Computed values

r²SCAN predicts that CaPdAu₂Ga₄ (space group R3̄m) has a ⟨V_Bader⟩(Ca) of 14.0 Å3, a ⟨V_Bader⟩(Pd) of 19.8 Å3, a ⟨V_Bader⟩(Au) of 28.1 Å3 and a ⟨V_Bader⟩(Ga) of 16.4 Å3. r2SCAN+rVV10 predicts that Tl₅Po₂Cl (space group I4/mcm) has a ⟨V_Bader⟩(Tl) of 30.5 Å3, a ⟨V_Bader⟩(Po) of 39.9 Å3 and a ⟨V_Bader⟩(Cl) of 32.0 Å3. r²SCAN gives Ni2Pd9Bi (space group P4/mmm) a ⟨V_Bader⟩(Ni) of 11.5 Å3, a ⟨V_Bader⟩(Pd) of 15.7 Å3 and a ⟨V_Bader⟩(Bi) of 18.1 Å3. r²SCAN predicts that PtAuGa (space group Imm2) has a ⟨V_Bader⟩(Pt) of 19.3 Å3, a ⟨V_Bader⟩(Au) of 20.6 Å3 and a ⟨V_Bader⟩(Ga) of 11.9 Å3. r²SCAN predicts that Mg2ZrNi (space group P4mm) has a ⟨V_Bader⟩(Mg) of 12.0 Å3, a ⟨V_Bader⟩(Zr) of 25.5 Å3 and a ⟨V_Bader⟩(Ni) of 26.0 Å3. r2SCAN+rVV10 gives C₃₈H₂₂Br₂N₂O₆Zn (space group P1̄) a ⟨V_Bader⟩(N) of 12.7 Å3, a ⟨V_Bader⟩(H) of 6.3 Å3, a ⟨V_Bader⟩(Zn) of 8.8 Å3, a ⟨V_Bader⟩(C) of 10.2 Å3, a ⟨V_Bader⟩(O) of 15.9 Å3 and a ⟨V_Bader⟩(Br) of 37.8 Å3. r²SCAN predicts that Sr₃AgSbO₆ (space group R3̄c) has a ⟨V_Bader⟩(Ag) of 19.7 Å3, a ⟨V_Bader⟩(Sr) of 16.6 Å3, a ⟨V_Bader⟩(Sb) of 8.8 Å3 and a ⟨V_Bader⟩(O) of 14.2 Å3. r2SCAN+rVV10 predicts that Cs₂CdBiH (space group P2₁/m) has a ⟨V_Bader⟩(Cs) of 43.5 Å3, a ⟨V_Bader⟩(Cd) of 30.0 Å3, a ⟨V_Bader⟩(Bi) of 58.4 Å3 and a ⟨V_Bader⟩(H) of 15.4 Å3. r2SCAN+rVV10 predicts that CaHPO4·2H2O (space group Cc) has a ⟨V_Bader⟩(Ca) of 11.5 Å3, a ⟨V_Bader⟩(H) of 1.7 Å3, a ⟨V_Bader⟩(P) of 2.8 Å3 and a ⟨V_Bader⟩(O) of 16.0 Å3. r²SCAN gives LaScIrO₆ (space group P3̄1c) a ⟨V_Bader⟩(La) of 19.3 Å3, a ⟨V_Bader⟩(Sc) of 8.3 Å3, a ⟨V_Bader⟩(Ir) of 10.6 Å3 and a ⟨V_Bader⟩(O) of 14.5 Å3. r2SCAN+rVV10 predicts that La₂IrBr (space group R3̄m) has a ⟨V_Bader⟩(La) of 24.1 Å3, a ⟨V_Bader⟩(Ir) of 33.2 Å3 and a ⟨V_Bader⟩(Br) of 36.2 Å3. r²SCAN predicts that Li2CaGeO4 (space group I-42m) has a ⟨V_Bader⟩(Li) of 3.0 Å3, a ⟨V_Bader⟩(Ca) of 11.9 Å3, a ⟨V_Bader⟩(Ge) of 7.5 Å3 and a ⟨V_Bader⟩(O) of 15.3 Å3. r²SCAN predicts that RbCoNbS3 (space group P21/m) has a ⟨V_Bader⟩(Rb) of 26.3 Å3, a ⟨V_Bader⟩(Co) of 11.6 Å3, a ⟨V_Bader⟩(Nb) of 12.5 Å3 and a ⟨V_Bader⟩(S) of 26.0 Å3. r²SCAN gives K₂TiO₂S (space group C2/c) a ⟨V_Bader⟩(K) of 19.9 Å3, a ⟨V_Bader⟩(Ti) of 8.1 Å3, a ⟨V_Bader⟩(O) of 16.3 Å3 and a ⟨V_Bader⟩(S) of 34.4 Å3. r²SCAN gives Mg₃Zn₄Ga₄ (space group Immm) a ⟨V_Bader⟩(Mg) of 6.7 Å3, a ⟨V_Bader⟩(Zn) of 18.9 Å3 and a ⟨V_Bader⟩(Ga) of 23.7 Å3. r²SCAN gives Na₂Cr₃NbSe₈ (space group P2/m) a ⟨V_Bader⟩(Na) of 9.9 Å3, a ⟨V_Bader⟩(Cr) of 10.6 Å3, a ⟨V_Bader⟩(Nb) of 13.0 Å3 and a ⟨V_Bader⟩(Se) of 32.5 Å3. r²SCAN gives Rb5Au2I (space group I4/mcm) a ⟨V_Bader⟩(Rb) of 36.7 Å3, a ⟨V_Bader⟩(Au) of 51.0 Å3 and a ⟨V_Bader⟩(I) of 69.3 Å3. r2SCAN+rVV10 gives C₁₄H₁₄Mn₂NO₈P (space group P1̄) a ⟨V_Bader⟩(N) of 12.2 Å3, a ⟨V_Bader⟩(H) of 6.7 Å3, a ⟨V_Bader⟩(Mn) of 9.6 Å3, a ⟨V_Bader⟩(C) of 9.5 Å3, a ⟨V_Bader⟩(P) of 16.3 Å3 and a ⟨V_Bader⟩(O) of 19.1 Å3. r2SCAN+rVV10 gives Rb₂Sb₄S₇ (space group P2₁/c) a ⟨V_Bader⟩(Rb) of 27.6 Å3, a ⟨V_Bader⟩(Sb) of 24.3 Å3 and a ⟨V_Bader⟩(S) of 30.5 Å3. r²SCAN predicts that Pu₂AsO₂ (space group P3̄m1) has a ⟨V_Bader⟩(Pu) of 18.6 Å3, a ⟨V_Bader⟩(As) of 27.6 Å3 and a ⟨V_Bader⟩(O) of 12.9 Å3. r²SCAN gives Ir₂GeAs (space group Pmc2₁) a ⟨V_Bader⟩(Ir) of 17.8 Å3, a ⟨V_Bader⟩(Ge) of 12.7 Å3 and a ⟨V_Bader⟩(As) of 14.6 Å3. r²SCAN gives CaAl₂Si₆O₁₆ (space group P1) a ⟨V_Bader⟩(Ca) of 13.4 Å3, a ⟨V_Bader⟩(Al) of 3.5 Å3, a ⟨V_Bader⟩(Si) of 2.8 Å3 and a ⟨V_Bader⟩(O) of 18.6 Å3. r²SCAN gives AcHgH₂F₈ (space group P1̄) a ⟨V_Bader⟩(Hg) of 16.5 Å3, a ⟨V_Bader⟩(Ac) of 20.9 Å3, a ⟨V_Bader⟩(H) of 0.8 Å3 and a ⟨V_Bader⟩(F) of 14.1 Å3. r²SCAN gives LaPd4Au (space group F-43m) a ⟨V_Bader⟩(La) of 19.1 Å3, a ⟨V_Bader⟩(Pd) of 17.1 Å3 and a ⟨V_Bader⟩(Au) of 22.3 Å3. r2SCAN+rVV10 predicts that K₆BaI₈ (space group Fm3̄m) has a ⟨V_Bader⟩(K) of 23.0 Å3, a ⟨V_Bader⟩(Ba) of 29.2 Å3 and a ⟨V_Bader⟩(I) of 62.3 Å3. r²SCAN gives Sc₂ZrS₃ (space group P6₃/mmc) a ⟨V_Bader⟩(Sc) of 10.6 Å3, a ⟨V_Bader⟩(Zr) of 15.7 Å3 and a ⟨V_Bader⟩(S) of 23.2 Å3. r²SCAN gives Ag₁₀Ge₃S₁₁ (space group P1̄) a ⟨V_Bader⟩(Ag) of 20.3 Å3, a ⟨V_Bader⟩(Ge) of 12.5 Å3 and a ⟨V_Bader⟩(S) of 24.0 Å3. r²SCAN gives Na₅YbNbP₄ (space group Cc) a ⟨V_Bader⟩(Na) of 10.5 Å3, a ⟨V_Bader⟩(Yb) of 18.0 Å3, a ⟨V_Bader⟩(Nb) of 15.8 Å3 and a ⟨V_Bader⟩(P) of 43.2 Å3. r²SCAN gives Na₂MnSe₂S (space group C2/m) a ⟨V_Bader⟩(Na) of 9.3 Å3, a ⟨V_Bader⟩(Mn) of 10.2 Å3, a ⟨V_Bader⟩(Se) of 32.9 Å3 and a ⟨V_Bader⟩(S) of 30.0 Å3. r²SCAN gives NaLaTiO4 (space group P4/nmm) a ⟨V_Bader⟩(Na) of 9.1 Å3, a ⟨V_Bader⟩(La) of 17.5 Å3, a ⟨V_Bader⟩(Ti) of 7.1 Å3 and a ⟨V_Bader⟩(O) of 14.7 Å3. r2SCAN+rVV10 predicts that SrLa₂As₂ (space group P4/mbm) has a ⟨V_Bader⟩(Sr) of 24.6 Å3, a ⟨V_Bader⟩(La) of 26.2 Å3 and a ⟨V_Bader⟩(As) of 33.8 Å3. r2SCAN+rVV10 predicts that C₄H₂Cl₂N₄O₃ (space group P2₁/c) has a ⟨V_Bader⟩(C) of 7.4 Å3, a ⟨V_Bader⟩(H) of 2.3 Å3, a ⟨V_Bader⟩(O) of 14.4 Å3, a ⟨V_Bader⟩(N) of 13.7 Å3 and a ⟨V_Bader⟩(Cl) of 28.2 Å3.